Compound  Symmetry  Method  Remark  net magnetic moment μ [Bohr magnetons per atom]
LiSbTe2  Fd-3m, cubic  r2SCAN meta-GGA  -  0.0
palladium silicide (Pd2Si)  P-62m, hexagonal  DFT-LDA  -  0.0
Ta3KS6  R32, rhombohedral  r2SCAN+rVV10  -  0.0
ReBO4  I4_1/amd, tetragonal  r2SCAN meta-GGA  -  0.0
AlBaGe  P-6m2, hexagonal  rev-vdW-DF2  -  0.0
RuCe2N3H  Immm, orthorhombic  r2SCAN meta-GGA  the magnetic order is undecided  0.0
GeSi2O6  P3_1, trigonal  r2SCAN meta-GGA  -  0.0
Li2Al2SiS6  C2  r2SCANh  -  0.0
lanthanum aluminum oxide (LaAlO3)  I4/mcm, tetragonal  r2SCAN meta-GGA  -  0.0
RbSbF4  P2_1/m, monoclinic  r2SCAN meta-GGA  -  0.0
hexagonal cadmium telluride  -  r2SCAN+rVV10  -  0.0
NaPbBi2  P4/mmm  r2SCAN+rVV10  -  0.0
PbAs3  R-3m, rhombohedral  r2SCAN+rVV10  -  0.0
HgTl3Br5  P4/mmm, tetragonal  r2SCAN+rVV10  -  0.0
Re6CoGe  P-6m2  r2SCAN meta-GGA  -  0.0
LiTeO3  R3, rhombohedral  r2SCAN meta-GGA  -  0.0
BeZrB  P-6m2, hexagonal  r2SCAN+rVV10  -  0.0
LiAlF4  C2221  r2SCAN meta-GGA  -  0.0
HgAgNO3  P-6m2, hexagonal  HSE06+D3  -  0.0
WHfAs4  Cm, monoclinic  r2SCAN+rVV10  -  0.0
ScCo2Be  Fm-3m  r2SCAN meta-GGA  -  0.0
Ag2CaSi2  I4/mmm, tetragonal  r2SCAN meta-GGA  -  0.0
SnBa2CsS4Cl  I4/mcm, tetragonal  r2SCAN+rVV10  -  0.0
Ba2Pd3Pt  R-3m  r2SCAN meta-GGA  -  0.0